Q: What does r2SCAN+rVV10 on rev-vdW-DF2 geometries give for an ordered monolayer of the carboxylic acid C13H10O2 (R-COOH → RCOO* + H*, R = biphenyl-4-yl, H* on a surface anion) on adsorbate-free rutile-type TiO2(110) (remark: not checked against measurements; sensitive to the slab's thickness; a small difference, which magnifies errors; at one density or more, not every molecule is bonded to the surface; at one density or more, protons moved, so the layer isn't quite the equation's product)?
A: The ΔE per added molecule (3.49 → 5.23 molecules/nm², ΔE < 0 favorable) is -1.9 eV.

Task: estimate the r2SCAN+rVV10 on rev-vdW-DF2 geometries result for an ordered monolayer of the amine C8H19N (R-NH2 → RNH2*, R = octyl) on bare CoSi2(111), ending in a Si-Co-Si trilayer (remark: not checked against measurements; a small difference, which magnifies errors; at one density or more, not every molecule is bonded to the surface).
Answer: ΔE per added molecule (3.28 → 4.10 molecules/nm², ΔE < 0 favorable) -0.9 eV and ΔE per added molecule (4.10 → 5.47 molecules/nm², ΔE < 0 favorable) 0.0 eV

Q: What does rev-vdW-DF2 give for an ordered monolayer of the amine C12H27N (R-NH2 → RNH2*, R = dodecyl) on adsorbate-free Au(111) surface (remark: not checked against measurements; without the herringbone reconstruction; a small difference, which magnifies errors; at one density or more, not every molecule is bonded to the surface)?
A: The ΔE per added molecule (4.58 → 5.49 molecules/nm², ΔE < 0 favorable) is -2.3 eV.

Q: What does r2SCAN+rVV10 on rev-vdW-DF2 geometries give for an ordered monolayer of the carboxylic acid C9H18O2 (R-COOH → RCOO* + ½ H2, R = octyl) on bare β-Mo2N(001) (remark: not checked against measurements; r2SCAN+rVV10's magnetism here may be an artefact; the uncoated surface has a lower, rebuilt form; a small difference, which magnifies errors)?
A: The ΔE per added molecule (3.69 → 5.54 molecules/nm², ΔE < 0 favorable) is -3.5 eV.

Task: estimate the BEEF-vdW on rev-vdW-DF2 geometries result for an ordered monolayer of the thiol C11H24OS (R-SH → RS* + ½ H2, R = 11-hydroxyundecyl) on adsorbate-free Rh(111) surface (remark: not checked against measurements; a small difference, which magnifies errors).
Answer: ΔE per added molecule (4.02 → 4.60 molecules/nm², ΔE < 0 favorable) -1.1 eV and ΔE per added molecule (4.60 → 5.36 molecules/nm², ΔE < 0 favorable) -3.1 eV

Q: What does rev-vdW-DF2 give for an ordered monolayer of the thiol C10H5F17S (R-SH → RS* + ½ H2, R = 1H,1H,2H,2H-perfluorodecyl) on adsorbate-free Pd(111) surface (remark: not checked against measurements; r2SCAN+rVV10's magnetism here may be an artefact; a small difference, which magnifies errors)?
A: The ΔE per added molecule (2.54 → 3.05 molecules/nm², ΔE < 0 favorable) is -1.5 eV and the ΔE per added molecule (3.05 → 3.81 molecules/nm², ΔE < 0 favorable) is -2.1 eV.

Q: What does r2SCAN+rVV10 on rev-vdW-DF2 geometries give for an ordered monolayer of the carboxylic acid C19H38O2 (R-COOH → RCOO* + ½ H2, R = octadecyl) on bare WC(0001), ending in W (remark: not checked against measurements; a small difference, which magnifies errors; at one density or more, a carboxylate has bent over, and binds through its carbon too)?
A: The ΔE per added molecule (3.90 → 4.55 molecules/nm², ΔE < 0 favorable) is -4.2 eV and the ΔE per added molecule (4.55 → 5.47 molecules/nm², ΔE < 0 favorable) is -3.9 eV.

Task: estimate the optB88-vdW on rev-vdW-DF2 geometries result for an ordered monolayer of the phosphonic acid C4H11O3P (R-PO(OH)2 → RPO3H* + ½ H2, R = butyl) on bare θ-TaN(0001), ending in Ta (remark: not checked against measurements; the uncoated surface has a lower, rebuilt form; a small difference, which magnifies errors; at one density or more, a head's P has sunk onto the metal, so it's no plain phosphonate; at one density or more, a proton has passed between the heads, so the equation gives their average form).
Answer: ΔE per added molecule (3.84 → 4.48 molecules/nm², ΔE < 0 favorable) -2.5 eV

Q: What does optB88-vdW on rev-vdW-DF2 geometries give for an ordered monolayer of the carboxylic acid C7HF5O2 (R-COOH → RCOO* + ½ H2, R = pentafluorophenyl) on bare W(110) (remark: not checked against measurements; a small difference, which magnifies errors; at one density or more, a carboxylate has bent over, and binds through its carbon too)?
A: The ΔE per added molecule (2.83 → 3.54 molecules/nm², ΔE < 0 favorable) is -3.5 eV and the ΔE per added molecule (3.54 → 4.04 molecules/nm², ΔE < 0 favorable) is -3.3 eV.

Q: What does r2SCAN+rVV10 on rev-vdW-DF2 geometries give for an ordered monolayer of the sulfonic acid C8H18O3S (R-SO3H → RSO3* + H*, R = octyl, H* on a surface anion) on bare monoclinic ZrO2(001) (remark: not checked against measurements; the surface may rebuild to a lower form; a small difference, which magnifies errors; at one density or more, includes a rearrangement of the surface)?
A: The ΔE per added molecule (2.48 → 3.73 molecules/nm², ΔE < 0 favorable) is -3.5 eV.

Q: What does optB88-vdW on rev-vdW-DF2 geometries give for an ordered monolayer of the phosphonic acid C18H39O3P (R-PO(OH)2 → RPO3* + H2, R = octadecyl) on adsorbate-free Ru(0001) surface (remark: not checked against measurements; a small difference, which magnifies errors)?
A: The ΔE per added molecule (3.17 → 3.97 molecules/nm², ΔE < 0 favorable) is -4.7 eV and the ΔE per added molecule (3.97 → 4.54 molecules/nm², ΔE < 0 favorable) is -4.3 eV.

Q: What does BEEF-vdW on rev-vdW-DF2 geometries give for an ordered monolayer of the carboxylic acid C7H6O2 (R-COOH → RCOO* + H*, R = phenyl, H* on a surface anion) on pristine GaN(10-10) (remark: not checked against measurements; a small difference, which magnifies errors)?
A: The ΔE per added molecule (2.43 → 3.04 molecules/nm², ΔE < 0 favorable) is -3.6 eV and the ΔE per added molecule (3.04 → 4.06 molecules/nm², ΔE < 0 favorable) is -2.2 eV.

Task: estimate the optB88-vdW on rev-vdW-DF2 geometries result for an ordered monolayer of the phosphonic acid C12H24F3O3P (R-PO(OH)2 → RPO3H* + ½ H2, R = 12,12,12-trifluorododecyl) on adsorbate-free Ta(110) surface (remark: not checked against measurements; a small difference, which magnifies errors).
Answer: ΔE per added molecule (3.26 → 3.72 molecules/nm², ΔE < 0 favorable) -3.0 eV and ΔE per added molecule (3.72 → 4.35 molecules/nm², ΔE < 0 favorable) -4.7 eV

Task: estimate the BEEF-vdW on rev-vdW-DF2 geometries result for an ordered monolayer of the carboxylic acid C7H6O2 (R-COOH → RCOO* + H*, R = phenyl, H* on a surface anion) on bare tetragonal SrTiO3(001), SrO-ended (remark: not checked against measurements; a small difference, which magnifies errors).
Answer: ΔE per added molecule (2.20 → 3.30 molecules/nm², ΔE < 0 favorable) -1.7 eV and ΔE per added molecule (3.30 → 4.95 molecules/nm², ΔE < 0 favorable) -1.3 eV

Q: What does rev-vdW-DF2 give for an ordered monolayer of the phosphonic acid C11H26NO3P (R-PO(OH)2 → RPO3H* + ½ H2, R = 11-aminoundecyl) on adsorbate-free Cu(100) surface (remark: not checked against measurements; a small difference, which magnifies errors; at one density or more, a proton has passed between the heads, so the equation gives their average form)?
A: The ΔE per added molecule (4.51 → 5.26 molecules/nm², ΔE < 0 favorable) is -2.5 eV.

Q: What does BEEF-vdW on rev-vdW-DF2 geometries give for an ordered monolayer of the aminosilane C12H29NSi (O-H* + R-SiMe2(NMe2) → O-SiMe2R* + HNMe2, R = octyl) on hydroxylated α-phase Al2O3 (1-102) bearing 4.1/nm² terminal OH and 4.1/nm² bridging OH (remark: not checked against measurements; a small difference, which magnifies errors)?
A: The ΔE per added molecule (2.05 → 2.74 molecules/nm², ΔE < 0 favorable) is -0.4 eV.

Task: estimate the BEEF-vdW on rev-vdW-DF2 geometries result for an ordered monolayer of the carboxylic acid C12H24O2 (R-COOH → RCOO* + ½ H2, R = undecyl) on adsorbate-free Ni(111) surface (remark: not checked against measurements; a small difference, which magnifies errors).
Answer: ΔE per added molecule (3.85 → 4.81 molecules/nm², ΔE < 0 favorable) -0.9 eV and ΔE per added molecule (4.81 → 5.50 molecules/nm², ΔE < 0 favorable) -0.1 eV

Task: estimate the r2SCAN+rVV10 on rev-vdW-DF2 geometries result for an ordered monolayer of the sulfonic acid C6H6O3S (R-SO3H → RSO3* + ½ H2, R = phenyl) on adsorbate-free Co(0001) surface (remark: not checked against measurements; a small difference, which magnifies errors).
Answer: ΔE per added molecule (3.17 → 3.81 molecules/nm², ΔE < 0 favorable) -2.4 eV and ΔE per added molecule (3.81 → 4.76 molecules/nm², ΔE < 0 favorable) -1.9 eV

Q: What does BEEF-vdW on rev-vdW-DF2 geometries give for an ordered monolayer of the thiol C4H10S (R-SH → RS* + ½ H2, R = butyl) on pristine ZrN(100) (remark: not checked against measurements; a small difference, which magnifies errors)?
A: The ΔE per added molecule (3.18 → 3.82 molecules/nm², ΔE < 0 favorable) is -1.8 eV and the ΔE per added molecule (3.82 → 4.77 molecules/nm², ΔE < 0 favorable) is -2.1 eV.

Q: What does BEEF-vdW on rev-vdW-DF2 geometries give for an ordered monolayer of the aminosilane C22H49NSi (O-H* + R-SiMe2(NMe2) → O-SiMe2R* + HNMe2, R = octadecyl) on hydroxylated rutile SnO2(110), with 4.7 terminal OH and 4.7 bridging OH per nm² (remark: not checked against measurements; sensitive to the slab's thickness; a small difference, which magnifies errors)?
A: The ΔE per added molecule (2.33 → 3.11 molecules/nm², ΔE < 0 favorable) is 0.1 eV.